vdW-DF2 predicts that CoRuAg3Cu3 (P2/m) (remark: doubtful: it includes the strain energy of another functional's geometry) has an alloy formation enthalpy from the R-3m parent compounds Co2Ag3Cu3 and Ru2Ag3Cu3 of 0.850 meV/atom.